DFT results

crystal & space group & case & theory & result & experiment \\
\hline
NbO(PO$_{4}$) & #85 & - & DFT (r2SCAN) & density 4.00 g/cm³; energy above competing phases -37 meV/atom; cohesive energy 6.12 eV/atom & - \\
Na$_{3}$BiO$_{4}$ & #13 & - & DFT (r2SCAN) & density 5.51 g/cm³; energy above competing phases -73 meV/atom; cohesive energy 3.63 eV/atom & - \\
Cu$_{7}$Si$_{2}$ & #164 & - & DFT (r2SCAN) & density 7.93 g/cm³; energy above competing phases 57 meV/atom; cohesive energy 4.09 eV/atom; states at Fermi level 0.24 per eV per atom & - \\
ScMn2Ga5 & I4/mmm & - & r2SCAN+rVV10 & density 6.82 g/cm³; energy above competing phases 7 meV/atom; cohesive energy 3.68 eV/atom; states at Fermi level 0.34 per eV per atom & - \\
Bi$_{2}$In$_{3}$O$_{8}$ & #6 & - & DFT (r2SCAN) & density 7.75 g/cm³; energy above competing phases 92 meV/atom; cohesive energy 4.14 eV/atom & - \\
Li$_{3}$Zn$_{2}$Ga$_{9}$ & #71 & - & DFT (r2SCAN) & density 5.43 g/cm³; energy above competing phases 55 meV/atom; cohesive energy 2.54 eV/atom; states at Fermi level 0.19 per eV per atom & - \\
Sc3SbTe2 & Immm & - & DFT (r2SCAN) & density 5.55 g/cm³; energy above competing phases 43 meV/atom; cohesive energy 4.45 eV/atom; states at Fermi level 0.64 per eV per atom & - \\
Hf$_{5}$CON$_{3}$ & #160 & spin-paired calculation & DFT (r2SCAN) & density 13.54 g/cm³; cohesive energy 7.48 eV/atom; states at Fermi level 0.321 per eV per atom & - \\
Ir$_{2}$Pt & #164 & - & r2SCAN+rVV10 & density 22.23 g/cm³; energy above competing phases 47 meV/atom; cohesive energy 7.06 eV/atom; states at Fermi level 1.09 per eV per atom & - \\
Tm$_{2}$Co$_{3}$Si$_{5}$ & #15 & - & DFT (r2SCAN) & density 7.63 g/cm³; energy above competing phases -22 meV/atom; states at Fermi level 0.37 per eV per atom & - \\
Co$_{3}$Ru & #187 & - & DFT (r2SCAN) & density 9.97 g/cm³; energy above competing phases 150 meV/atom; cohesive energy 4.97 eV/atom; states at Fermi level 0.63 per eV per atom & - \\
AuO & C2/m & - & DFT (r2SCAN) & density 11.08 g/cm³; energy above competing phases 37 meV/atom; cohesive energy 3.17 eV/atom & - \\
LaNi$_{2}$In$_{2}$ & #139 & - & r2SCAN+rVV10 & density 8.05 g/cm³; energy above competing phases 78 meV/atom; cohesive energy 4.24 eV/atom; states at Fermi level 0.76 per eV per atom & - \\
Sr$_{23}$LuZr$_{4}$O$_{32}$ & #65 & - & DFT (r2SCAN) & density 4.93 g/cm³; energy above competing phases 44 meV/atom; cohesive energy 5.81 eV/atom; states at Fermi level 0.14 per eV per atom & - \\
Ag$_{7}$In$_{6}$ & #166 & - & DFT (r2SCAN) & density 8.92 g/cm³; energy above competing phases 47 meV/atom; cohesive energy 2.67 eV/atom; states at Fermi level 0.33 per eV per atom & - \\
SrCaCo(PO$_{4}$)$_{2}$ & #2 & - & r2SCAN+U & density 3.81 g/cm³; energy above competing phases 18 meV/atom & - \\
Al$_{8}$Sn & #139 & - & DFT (r2SCAN) & density 3.60 g/cm³; energy above competing phases 109 meV/atom; cohesive energy 3.45 eV/atom; states at Fermi level 0.40 per eV per atom & - \\
Cu$_{3}$Mo$_{2}$O$_{8}$(OH)$_{2}$ & #2 & - & r2SCAN+U & density 4.35 g/cm³; energy above competing phases -9 meV/atom & Cu3Mo2O8(OH)2 (lindgrenite, P21/c): density = 4.26 g/cm³ \\
Ca$_{4}$Zr$_{3}$NbV$_{8}$O$_{32}$ & #121 & - & DFT (r2SCAN) & density 4.01 g/cm³; energy above competing phases 26 meV/atom; cohesive energy 6.33 eV/atom & - \\
SrGe(PO4)2 & C2/m & - & r2SCAN+rVV10 & density 4.04 g/cm³; energy above competing phases -26 meV/atom; cohesive energy 5.57 eV/atom & - \\
Ga$_{4}$Al$_{2}$O$_{9}$ & #165 & - & DFT (r2SCAN) & density 5.70 g/cm³; energy above competing phases 20 meV/atom; cohesive energy 5.41 eV/atom & - \\
InSb$_{3}$Se$_{6}$ & #11 & - & r2SCAN+rVV10 & density 5.75 g/cm³; energy above competing phases 12 meV/atom; cohesive energy 3.10 eV/atom & - \\
VNi$_{15}$Al$_{4}$ & #83 & - & DFT (r2SCAN) & density 7.91 g/cm³; energy above competing phases -3 meV/atom; cohesive energy 4.84 eV/atom; states at Fermi level 0.64 per eV per atom & - \\
Ag3GeP7 & P21/m & - & DFT (r2SCAN) & density 4.82 g/cm³; energy above competing phases -6 meV/atom; cohesive energy 3.35 eV/atom & - \\
antifluorite Na$_{2}$O & - & - & DFT (r2SCAN) & density 2.48 g/cm³; cohesive energy 3.02 eV/atom & density = 2.395 g/cm³, cohesive energy = 210.8 kcal/mol, or 3.047 eV per atom (antifluorite) \\
HgZn$_{2}$Te$_{2}$Se & #36 & - & r2SCAN+rVV10 & density 6.53 g/cm³; energy above competing phases 47 meV/atom; cohesive energy 2.41 eV/atom & - \\
PrAgAl & Imm2 & - & DFT (r2SCAN) & density 6.50 g/cm³; energy above competing phases -16 meV/atom; states at Fermi level 0.59 per eV per atom & - \\
HgAs$_{2}$ & #164 & spin-paired calculation & r2SCAN+rVV10 & density 7.22 g/cm³; cohesive energy 2.25 eV/atom & - \\
SrNb$_{2}$O$_{4}$ & #57 & - & DFT (r2SCAN) & density 5.95 g/cm³; energy above competing phases 22 meV/atom; cohesive energy 6.59 eV/atom & - \\
Ti$_{5}$Sn$_{2}$C$_{3}$ & #166 & - & DFT (r2SCAN) & density 6.12 g/cm³; energy above competing phases 0 meV/atom; cohesive energy 6.13 eV/atom; states at Fermi level 0.33 per eV per atom & - \\
double perovskite LiBa$_{2}$ReO$_{6}$ & - & - & DFT (r2SCAN) & density 6.98 g/cm³; energy above competing phases -89 meV/atom; cohesive energy 5.59 eV/atom & - \\
NaZr3Te6 & P-31m & - & rev-vdW-DF2 & density 5.61 g/cm³; energy above competing phases 6 meV/atom; states at Fermi level 0.41 per eV per atom & - \\